monoclinic cesium tetratitanate (C2/m, No. 12) was studied in Boltzmann transport with scattering in proportion to the density of states (r²SCAN's bands fitted to HSE06's, with spin-orbit coupling), where its n-type Seebeck coefficient S (n = 10²¹ cm⁻³, T = 600 K, τ⁻¹ ∝ DOS) equals -38 μV/K and its Seebeck coefficient at 600 K and a hole concentration of 10²¹ cm⁻³ with a scattering rate proportional to the density of states equals 161 μV/K.